First-principles data

compound	system	functional	remark	result
a-Ga2O3	O atom (bonded to 3 Ga; 3.15 Å from the defect) at an O vacancy with one H 2.6 Å away (charge -1; as H on metal; the missing O was bonded to 4 Ga; the metals nearest to the vacant site are Ga at 1.5 Å, Ga at 1.8 Å, Ga at 2.3 Å, Ga at 2.3 Å and Ga at 3.3 Å)	LAK on r2SCAN geometries	such values missed their lab check; a learned potential made the glass; metals trap two of the electrons	C_Q(¹⁷O) 3.94 MHz
α-cristobalite SiO2(101) surface with 4.9 single silanols/nm²	etch step (*O)3Si(OCH3) + HF(g) + H2O(g) → (*O)2SiF(OCH3) + *OH + H2O(g) (HF breaking the Si-O back bond, with H2O as the proton's relay), computational cell spanning 1.63 nm² in the surface plane	RPBE//r2SCAN+rVV10	r2SCAN+rVV10 missed its lab check on barriers; the product is barely a minimum	activation energy of the reverse reaction starting from the adsorbed products -0.03 eV
a-GaZnO (Ga:Zn = 1:1)	H atom (neighbours Ga at 1.65 Å (which has 2 O), Zn at 1.73 Å (3 O); nearest O at 2.62 and 2.63 Å) at an O vacancy holding one H (charge -1; as H on metal; the missing O was bonded to 2 Ga and 1 Zn; nearest metals Ga at 1.2 Å, Ga at 1.7 Å, Zn at 2.7 Å, Ga at 3.5 Å and Zn at 3.6 Å)	LAK on r2SCAN geometries	such values missed their lab check, which had only other elements; a learned potential made the glass; metals trap two of the electrons	²H quadrupole coupling C_Q (eQV_zz/h) 0.082 MHz; quadrupolar asymmetry parameter ηQ 0.25
a-GaZnO (Ga:Zn = 2:1)	Zn atom (neighbours O at 1.93, 1.93, 2.05 and 2.25 Å; nearest metal Ga at 3.03 Å; 3.75 Å from the defect) at interstitial H (charge +1; as a hydroxyl; nearest metals Ga at 2.5 Å, Ga at 2.6 Å, Ga at 2.7 Å, Zn at 2.9 Å and Ga at 2.9 Å)	LAK ΔSCF on r2SCAN geometries	not checked against measurements; a learned potential made the glass; includes a lasting rearrangement of the glass; without the cell's charged background, about 0.2 eV higher per unit of positive charge	XPS chemical shift ΔEb of the Zn 2p level relative to its mean in the defect-free film 0.34 eV